Computed values

According to hybrid DFT (HSE06), the F-Mg pair (F$_{O}$–Mg$_{Zr}$) in monoclinic ZrO$_2$ (P2$_1$/c) (remark: the host may rearrange around F_O–Mg_Zr(+1)) has a transition level above valence band (+1/-1) of 1.14 eV and a transition level below conduction band (+1/-1) of 4.07 eV.
At the hybrid DFT (HSE06) level, a substitutional N impurity at the S site in Y$_3$GaS$_6$ (Cmc2$_1$) (site 8b at 0.16 0.23 0.8) shows a transition level above valence band (+1/-1) of 0.88 eV and a transition level below conduction band (+1/-1) of 2.22 eV.
At the r2SCAN with HSE06 band edges level, a substitutional Mn impurity at the Ta site in B-Ta$_2$O$_5$ (C2/c) shows a transition level above valence band (+1/0) of 0.82 eV, a transition level below conduction band (+1/0) of 3.87 eV, a transition level above valence band (0/-1) of 1.22 eV, a transition level below conduction band (0/-1) of 3.47 eV, a transition level above valence band (-1/-2) of 2.90 eV and a transition level below conduction band (-1/-2) of 1.79 eV.
At the hybrid DFT (HSE06) level, N on O's site in Bi2Ti2O7 (C2/m) (site 4i at 0.39 0 0.77) shows a transition level above valence band (+3/0) of 0.88 eV, a transition level below conduction band (+3/0) of 2.98 eV, a transition level above valence band (0/-1) of 0.93 eV and a transition level below conduction band (0/-1) of 2.93 eV.